Q: What does HSE06 give for LuScV2O8 (I-4m2)?
A: The volume is 12.2 Å³ per atom.

Task: estimate the PBEsol result for Zn3WN4 (I-42m) (-1% isotropic strain within the (100) plane).
Answer: volume 11.9 Å³ per atom